DFT results

CrTi<sub>3</sub>Cu<sub>2</sub>S<sub>8</sub> in R-3m, sulfur-site tellurium (Te<sub>S</sub>) (next to 1 Cu and 3 Ti), site fraction 1/16
functional: HSE
remark: not the ground state; doubtful
substitutional energy: 1.49 eV